Calculated properties

r2SCAN predicts that NaP2S6Sb (space group Pc) has a magnetization M of 0.00 Bohr magnetons per atom.
PBEsol predicts that InNaPd4Si (space group P4/mmm) has a magnetization M of 0.00 Bohr magnetons per atom.
r2SCAN predicts that CaMgMo2O8 (space group P-3m1) has a magnetization M of 0.00 Bohr magnetons per atom.
r2SCAN+D4 gives F6Hg3SiTe2 (space group P-3m1) a magnetization M of 0.00 Bohr magnetons per atom.
PBEsol gives Ca2InH2 (space group I4/mmm) a magnetization M of 0.09 Bohr magnetons per atom.
r2SCAN gives AlLaSn (space group Cmcm) a magnetization M of 0.00 Bohr magnetons per atom.
r2SCAN predicts that CaPd2P2 (space group I4/mmm) has a magnetization M of 0.00 Bohr magnetons per atom.
r2SCAN gives CaMgTa2O6 (space group R3) a magnetization M of 0.20 Bohr magnetons per atom.
r2SCAN gives MnSe3Th (space group Cmcm) a magnetization M of 0.00 Bohr magnetons per atom.
r2SCAN+rVV10 predicts that HfMg2O6Ti (space group R3) has a magnetization M of 0.00 Bohr magnetons per atom.
r2SCAN gives BaOs2P2 (space group I4/mmm) a magnetization M of 0.00 Bohr magnetons per atom.
r2SCAN gives H2LiPd3 (space group Pmm2) a magnetization M of 0.00 Bohr magnetons per atom.